DFT results

- K3Sm2YSe6 (space group No. 12): r2SCAN+rVV10 shifted to the HSE06 gap refractive index at 589 nm (perpendicular to the ab plane) 2.31, refractive index at 589 nm (along b) 2.49, refractive index at 589 nm (along a) 2.49
- RbLuSe4 (space group No. 125): r2SCAN+rVV10 shifted to the HSE06 gap refractive index at 589 nm (across c) 3.16, refractive index at 589 nm (along c) 2.34
- RbLiOsCl6 (space group No. 149): r2SCAN+rVV10 shifted to the HSE06 gap refractive index at 589 nm (across c) 1.67, refractive index at 589 nm (along c) 1.86
- CsRbCdCl4 (space group No. 107): r2SCAN+rVV10 shifted to the HSE06 gap refractive index at 589 nm (across c) 1.70, refractive index at 589 nm (along c) 1.71
- SrPbBr2F2 (space group No. 99): r2SCAN shifted to the HSE06 gap + SOC refractive index at 589 nm (across c) 2.13, refractive index at 589 nm (along c) 2.01
- C6H8O6U (space group No. 2): r2SCAN+rVV10 shifted to the HSE06 gap refractive index at 589 nm (at 55° from c) 1.66, refractive index at 589 nm (at 40° from b) 1.68, refractive index at 589 nm (at 36° from c) 1.76
- SnVBr4 (space group No. 10): r2SCAN+U+rVV10 shifted to the HSE06 gap refractive index at 589 nm (nearly perpendicular to the bc plane) 2.19, refractive index at 589 nm (along b) 2.29, refractive index at 589 nm (at 8° from c) 2.36
- Gd2W4O15 (space group P21/c): r2SCAN shifted to the HSE06 gap refractive index at 589 nm (at 45° from c) 1.90, refractive index at 589 nm (along b) 1.96, refractive index at 589 nm (at 29° from a) 1.96